Calculated properties

amorphous SiO2 with 4.1 OH per nm², band of the antisymmetric N-C stretch of CH3 bonded to N (mixed with the rock of CH3 bonded to N; one mode per cell) at the reacting site before the step O-H* + (O)2Hf(C5H5)(NMe2)* → (O)3Hf(C5H5)* + HNMe2 (earlier: HfCp(NMe2)3 binds at O-H and loses NMe2 as HNMe2, then the grafted group loses NMe2 as HNMe2 to another O-H), 1.5 nm² cell by rev-vdW-DF2 (remark: one small patch, and a learned potential made the glass) -> mean length of the bonds involved in the stretch 1.459 Å